Computed values

| Crystal | Symmetry | Case | Theory | Remark | Result |
|---|---|---|---|---|---|
| CaMgSc$_{2}$Zn$_{4}$ | R-3m | - | DFT-PBEsol | - | bulk modulus 62 GPa |
| Fe$_{6}$Co$_{2}$N | - | (101) slab, ≈8-Å-thick layer with the outermost Co substituted by Mn, indices in the ordered crystal's lattice basis | DFT-PBEsol | - | net moment 2.06 μB per atom |
| Fe$_{10}$GaSn$_{5}$ | Immm | - | DFT-PBEsol | - | volume 13.9 Å³ per atom |
| MgBeSe$_{2}$(11-20) surface | P3m1 | film 9.7 angstroms in thickness | PBE0@PBE | - | theoretical band gap 4.62 eV |
| Y$_{4}$RhNi$_{3}$ | Pmm2 | Pt-on-Ni substitution (Pt$_{Ni}$) (site 1 of 3), 1 of 12 replaced | PET-OMat-S (machine-learned potential) | - | substitution energy -1.67 eV |
| BaPdP | P2$_{1}$3 | neutral vacancy on the Ba sublattice (V$_{Ba}$), 24-atom cell, μ$_{i}$ = μ$_{i}$(pure element) | DFT (r2SCAN) | - | defect formation energy 3.14 eV |
| SnGe$_{13}$ | Imm2 | neutral vacancy on the Ge sublattice (V$_{Ge}$) (site 1 of 7), supercell size: 28 atoms | DFT (LDA) | - | density of states within about 0.4 eV of the Fermi level 0.160 states/eV per atom |
| Ge$_{3}$Si$_{3}$N$_{8}$ | R3 | In-on-Ge substitution (In$_{Ge}$), 1 of 6 replaced | DFT (r2SCAN) | - | substitution energy 2.58 eV |
| Mg$_{2}$MnCl$_{6}$ | C2/m | nanosheet, layer count 2 | r²SCAN+rVV10 | - | hole mass (harmonic mean over directions) 1.414 m_e; largest spin moment on one atom 4.561 μB |
| Ca3MgIn4 | P4/mmm | (110) surface, 7.9 Å film | DFT (r2SCAN) | doubtful: the cell's symmetry or starting geometry may have kept it from a lower structure | surface energy 0.63 J/m² |
| ZrMoSi | Pnma | - | r²SCAN+SOC | doubtful: it includes the strain energy of another functional's geometry | energy of formation -0.77 eV per atom |
| tetragonal FeSi$_{2}$ | - | Be-on-Si substitution (Be$_{Si}$), 1 of 16 replaced | SCAN | - | density of states within about 0.4 eV of the Fermi level 0.210 states/eV per atom |
| Ba2LaO3 | C2/m | - | DFT-PBEsol | - | density of states within about 0.4 eV of the Fermi level 0.263 states/eV per atom |
| Sr$_{3}$MnN$_{3}$ | Cmcm | neutral vacancy on the N sublattice (V$_{N}$) (site 2 of 2), 28-atom cell, μ$_{i}$ = μ$_{i}$(pure element) | hybrid DFT (HSE06) | doubtful: it includes the strain energy of another functional's geometry | defect formation energy 2.01 eV |
| NdTlMo$_{2}$O$_{8}$ | P4/nnc | vanadium-on-Mo substitution, 1 of 4 replaced | hybrid DFT (HSE06) | - | theoretical gap between filled and empty levels 0.000 eV; net spin moment of the cell 5 μB; largest spin moment on one atom 2.709 μB |
| MnCo$_{3}$B$_{2}$(110) surface | Fmm2 | film 3.6 angstroms in thickness | DFT-PBEsol | - | density of states within about 0.2 eV of the Fermi level 0.918 states/eV per atom; spin polarisation near the Fermi level -23.27 %; largest spin moment on one atom 3.085 μB |